Calculated properties

* NbMoC (Fdd2): DFT (r2SCAN) net magnetization 0.0 μB per atom
* Ga2Ta3 (P4/mbm, no. 127): DFT (r2SCAN) net magnetization 0.0 μB per atom
* Sr2Cu(BO3)2 (P21/c): r²SCAN+U (remark: the magnetic order is undecided) net magnetization 0.1 μB per atom
* strontium orthoplumbate (Pbam, no. 55): r²SCAN+rVV10 net magnetization 0.0 μB per atom
* Fe2InO4 (C2/m): DFT (r2SCAN) net magnetization 0.0 μB per atom
* Gd2BiO2 (I4/mmm): DFT (r2SCAN) net magnetization 0.0 μB per atom
* ScO2H (R-3m, no. 166): DFT (r2SCAN) net magnetization 0.0 μB per atom
* InBi (Fm-3m): r²SCAN+rVV10 net magnetization 0.0 μB per atom